| formula | case | theory | remark | log10 of the reaction probability per collision from the gas (300 °C, if the layer doesn't block it) |
|---|---|---|---|---|
| reaction Rh(CH2CHCHCH2)(Cp)* → Rh(cyclo[CCHCHCHCH])(CH2CHCHCH2)* + H* on Rh(111) precovered with 1.9 (Cp) per nm² | 1.57 nm² cell | harmonic transition-state theory on r2SCAN+rVV10//rev-vdW-DF2 | the same calculation in rev-vdW-DF2 missed its lab check on clean surfaces' barriers; the slab's lower magnetic state isn't used; may be too fast, as any rise to the separated fragments isn't counted | 0.0 |
| CH3CH(CH3)OH* → CH3CH(CH3)O* + H* on acac-precovered Ru(0001) (2.5 acac/nm²) | 1.59 nm² cell, acac: acetylacetonate | harmonic transition-state theory on RPBE//rev-vdW-DF2 | the barrier may be too high, as the path starts above the reactants' lowest state; any barrier to entering the layer is left out; may be too fast, as any rise to the separated fragments isn't counted | -14.3 |
| the reaction AlH3(N(CH3)3)* → AlH3* + N(CH3)3* on Mo(110) precovered with 2.9 (CH3)3CN per nm² | 1.75 nm² cell | harmonic transition-state theory on RPBE//rev-vdW-DF2 | only an estimate, as no saddle converged; may be too fast, as any rise to the separated fragments isn't counted | -4.8 |